Crystal & Space group & System & Method & Remark & Result & lab value \\
\hline
Hf2WN3 & I4/mmm & - & HISS & - & DOS within ~0.2 eV of E_F 0.246 states/eV per atom & - \\
B2 MnPd & Pm-3m, cubic & +2% biaxial strain in the (110) plane, other dimensions held & HISS & not the ground state & calculated energy gap 0.00 eV & unstrained MnPd (P4/mmm): band gap 0 eV (metallic, no gap) \\
Na2LiPO4 & I-42m & - & AM05 & - & directionally averaged hole effective mass (harmonic mean) 3.551 m0 & - \\
MnCo & Pmma, orthorhombic & at 8 GPa & optB86b-vdW & - & mean atomic volume 9.9 Å^3/atom & - \\
B3AlP3As & Amm2, orthorhombic & at 3 GPa & GFN1-xTB (tight binding) & - & DOS within ~0.2 eV of E_F 0.007 states/eV per atom & - \\
BaSrZn2SiAl & P3m1, trigonal & - & DFT (PBEsol) & - & lowest zone-center optical phonon frequency (negative if imaginary) 67.70 cm-1; phonon-limited basal-plane resistivity at 300 K 40.76 uOhm cm; ρ_ph(300 K) along c 482.3 uOhm cm; EPC constant λ 0.630; electronic mean free path at T = 300 K 3.757 nm & - \\
Ag2Cu2TiS4 & I-42m, tetragonal & - & hybrid DFT (HSE06) & - & mean atomic volume 20.3 Å^3/atom & - \\
SnPbS4 & P3m1, trigonal & 1 + 1 superlattice & r²SCAN+D3(BJ) & - & maximum zone-centre vibrational frequency of the computational cell 338.2 cm-1 & - \\